GGA-PBEsol run on a-SiO2 with 4.1 surface OH sites per nm², band of the twist of CH2 bonded to C and Si (mixed with the rock of CH3 bonded to C; the higher in wavenumber of 2 such; one mode per cell) at the reacting site after the step O-H* + Si(nPr)Cl3 → O-Si(nPr)Cl2* + HCl, simulation cell of 1.5 nm² (remark: such values missed their lab check in r2SCAN+rVV10; one small patch, and a learned potential made the glass; the product may have lower forms) finished: ω_harm = 1179 cm^-1
r2SCAN+rVV10 run on bare Si(100), with buckled dimers (p(2×2)), gain peak (mostly the symmetric C-H stretch of CH3 bonded to N) in the infrared difference spectrum (after less before, reacting groups only, field normal to the surface, 20 cm-1 line width) of the step Hf(NEtMe)4 → Hf(NEtMe)3* + NEtMe*, 1.2 nm² cell (remark: the product may have lower forms) finished: ω_harm = 2944 cm^-1